{"formula": "wurtzite AlN", "sg": "P63mc", "case": "Ti on Al's site, charge -1, spin 1, about C3v symmetry, nucleus: N with 3 Al at 1.83 to 1.85 Å and 1 Ti at 2.07 Å, 2.07 Å from the atom with the most spin, mean of 3 alike", "xc": "HSE06 hybrid DFT", "principal ¹⁴N hyperfine value (smallest in size) [MHz]": -0.94, "principal ¹⁴N hyperfine value (middle in size) [MHz]": -2.43, "principal ¹⁴N hyperfine value (largest in size) [MHz]": -2.47, "core-polarization part of the isotropic ¹⁴N hyperfine coupling [MHz]": -0.16}
{"formula": "h-boron nitride", "sg": "P63/mmc", "case": "Al_B, at the measured lattice, charge -1, spin 1/2, about Cs symmetry, nucleus: N with 2 B at 1.41 Å and 1 Al at 1.79 Å, 3.34 Å from the atom with the most spin", "xc": "HSE06 hybrid DFT", "remark": "this charge is never the stable one", "principal ¹⁴N hyperfine value (smallest in size) [MHz]": 9.31, "principal ¹⁴N hyperfine value (middle in size) [MHz]": 9.42, "principal ¹⁴N hyperfine value (largest in size) [MHz]": 17.2, "core-polarization part of the isotropic ¹⁴N hyperfine coupling [MHz]": -2.20}